bare amorphous HfO₂ surface, HfCl4 adsorbed on a full inhibitor layer of aniline (bound by aniline → C6H6N* + H*; 1.7 per nm²), 1.19 nm² surface unit cell; r2SCAN+rVV10 (remark: one patch of a glass that a learned potential made); shortest distance from the molecule's Cl to the surface's Hf: 2.71 Å; shortest distance from the molecule's Hf to an inhibitor's N: 2.28 Å; shortest distance from the molecule's Hf to the surface's O: 2.12 Å; height of the precursor's Hf above the undisturbed layer's top heavy atom: -2.3 Å; net Bader charge of the adsorbed molecule: -0.15 e